parallel bilayer of MoSe2 on WSe2 midway between AbA BcB and AbA CaC stacking, stacking written bottom first, anions in caps, coherently strained layers, applied Ez = D/ε_0 with +z up the layer normal, fixed geometry / rev-vdW-DF2 (remark: not checked against measurements) / energy relative to AbA BcB stacking under an applied field of 2 V/nm: 16.82 meV per unit cell
a parallel bilayer of WS2 on MoS2 in AbA CaC stacking, sites lettered from the bottom, anions in capitals, strained to a common lattice, in an applied vertical field D/ε0, positive upward, atoms held fixed / DFT-LDA (remark: not checked against measurements) / energy relative to AbA BcB stacking under an applied field of 2 V/nm: -3.08 meV per unit cell